First-principles data

Crystal; Space group; Method; Formation energy [eV/atom]
Ba2Zr11ZnAl2Bi2; #139; DFT-r2SCAN; -0.38